First-principles data

* amorphous Ta2O5 with 4.7 OH per 100 Å² of surface, tetrakis(dimethylamido)molybdenum adsorbed, in-plane cell area 1.27 nm²: transition-state theory on r2SCAN+rVV10 (remark: not checked against measurements; one patch of a glass that a learned potential made; the slab has a lower form) Arrhenius activation energy of molecular desorption at 250 °C 1.61 eV, log10 of the frequency factor for molecular desorption in s⁻¹ at 250 °C 24.5, base-10 logarithm of the rate constant for desorption of the intact molecule in s⁻¹ at 150 °C 5.4, base-10 logarithm of the rate constant for desorption of the intact molecule in s⁻¹ at 250 °C 9.1, base-10 logarithm of the rate constant for desorption of the intact molecule in s⁻¹ at 350 °C 11.5
* dehydrated a-SiO2 (1.4 free OH nm⁻², strained and exposed Si), HfCl4 adsorbed on a full inhibitor layer of aniline (bound by aniline → C6H6N* + H*; 1.4 per nm²), in-plane cell area 1.45 nm²: transition-state theory on HSE06-D3(BJ)//r2SCAN+rVV10 (remark: not checked against measurements; one patch of a glass that a learned potential made; the slab has a lower form; with estimated vibrations) Arrhenius activation energy of molecular desorption at 250 °C 1.32 eV, base-10 logarithm of the rate constant for desorption of the intact molecule in s⁻¹ at 150 °C 2.3, base-10 logarithm of the rate constant for desorption of the intact molecule in s⁻¹ at 250 °C 5.3, base-10 logarithm of the rate constant for desorption of the intact molecule in s⁻¹ at 350 °C 7.3
* amorphous HfO2 with 6.7 OH per 100 Å² of surface, HfI4 adsorbed on a full inhibitor layer of bis(dimethylamino)dimethylsilane (bound by SiMe2(NMe2)2 + H* → SiC4H12N* + C2H7N; 1.7 per nm²), less one molecule per cell,, in-plane cell area 1.19 nm²: transition-state theory on optB88-vdW//r2SCAN+rVV10 (remark: not checked against measurements; one patch of a glass that a learned potential made; with estimated vibrations) Arrhenius activation energy of molecular desorption at 250 °C 1.31 eV, base-10 logarithm of the rate constant for desorption of the intact molecule in s⁻¹ at 150 °C 3.6, base-10 logarithm of the rate constant for desorption of the intact molecule in s⁻¹ at 250 °C 6.6, base-10 logarithm of the rate constant for desorption of the intact molecule in s⁻¹ at 350 °C 8.6
* amorphous Al2O3 with 7.2 OH per nm², (1,3-cyclohexadiene)(p-cymene)ruthenium adsorbed, 1.11 nm² cell: transition-state theory on optB88-vdW//r2SCAN+rVV10 (remark: not checked against measurements; includes a surface proton's move; one patch of a glass that a learned potential made; the slab has a lower form) Arrhenius activation energy of molecular desorption at 250 °C 1.37 eV, base-10 logarithm of the rate constant for desorption of the intact molecule in s⁻¹ at 150 °C 2.2, base-10 logarithm of the rate constant for desorption of the intact molecule in s⁻¹ at 250 °C 5.3, base-10 logarithm of the rate constant for desorption of the intact molecule in s⁻¹ at 350 °C 7.4, base-10 logarithm of the rate constant for desorption of the intact molecule in s⁻¹ at 450 °C 8.9